DFT results

1. InGaZnO4 (space group P2/m), interstitial F, Ga and Zn ordered in rows, charge -1, atom: Zn with 5 O at 1.99 to 2.30 Å and 1 F at 2.02 Å, 2.0 Å from the defect: HSE06 ΔSCF on r2SCAN geometries (remark: such values missed their lab check, which had only other elements) change in zinc 2p binding energy from its perfect-crystal value -0.48 eV